Compound  Symmetry  Case  Method  Result
TiCuGa2  P4/mmm  (111) facet  RPBE  DFT (RPBE) adsorption energy for H* -0.27 eV
murashkoite (FeP)  -  (011) facet  RPBE  DFT (RPBE) adsorption energy for H* -0.15 eV; DFT (RPBE) adsorption energy for O* 0.37 eV; RPBE adsorption energy difference E_ads(H) − E_ads(O) -0.52 eV
ordered MgPtSn0.5Si0.5  P21/m  (101) facet  RPBE  DFT (RPBE) adsorption energy for H* -0.06 eV; CH3 adsorption energy using the revised PBE functional of Hammer, Hansen and Nørskov 0.92 eV; RPBE adsorption energy of H relative to that of CH3 -0.98 eV
Np3Ge5Si2  Cmmm  (010) surface  RPBE  DFT (RPBE) adsorption energy for H* -0.15 eV; CO adsorption energy using the revised PBE functional of Hammer, Hansen and Nørskov -1.10 eV; RPBE adsorption energy of H relative to that of CO 0.95 eV